DFT results

DFT (r2SCAN) gives a Ga atom (bonded to 4 O at 1.82 to 1.88 Å) (the lower in coupling of 2 such) in amorphous GaZnO_x (Ga/Zn = 1/2) (undefected host, quenched structure no. 2) (remark: such values missed their lab check; a learned potential made the glass) a C_Q (e²qQ/h) of ⁷¹Ga of 7.6 MHz and an EFG asymmetry parameter η of 0.62.
DFT (r2SCAN) gives a Ga atom (bonded to 4 O; 2.51 Å from the defect) at interstitial H (charge -1; as a hydroxyl; nearest metals Zn at 2.4 Å, Zn at 2.5 Å, Ga at 2.5 Å, Ga at 2.5 Å and In at 2.8 Å) in amorphous InGaZnO4 (a-InGaZnO4) (remark: such values missed their lab check; a learned potential made the glass; metals trap two of the electrons, and in HSE06 such forms are almost never as stable as charge +1) a C_Q (e²qQ/h) of ⁷¹Ga of 12.1 MHz and an EFG asymmetry parameter η of 0.44.
DFT (r2SCAN) predicts that a Ga atom (bonded to 4 O; 2.59 Å from the defect) at interstitial H (charge +1; as a hydroxyl; nearest metals In at 2.6 Å, Ga at 2.6 Å, In at 2.6 Å, Ga at 2.6 Å and In at 2.9 Å) in amorphous phase of In-Ga-Zn-O with 2:1:1 cation stoichiometry (remark: such values missed their lab check; a learned potential made the glass; includes a lasting rearrangement of the glass) has a C_Q (e²qQ/h) of ⁷¹Ga of -14.3 MHz and an EFG asymmetry parameter η of 0.60.
LAK on r2SCAN geometries predicts that a Ga atom (bonded to 4 O; 3.70 Å from the defect) at an O vacancy holding one H (charge -1; as H on metal; the missing O was bonded to 2 In, 1 Ga and 1 Zn; nearest metals Ga at 1.9 Å, Zn at 1.9 Å, In at 2.1 Å, In at 2.3 Å and In at 3.7 Å) in amorphous phase of In-Ga-Zn-O with 3:1:2 cation stoichiometry (remark: such values missed their lab check; a learned potential made the glass; metals trap two of the electrons, and in HSE06 such forms are almost never as stable as charge +1) has a C_Q (e²qQ/h) of ⁷¹Ga of 23.3 MHz.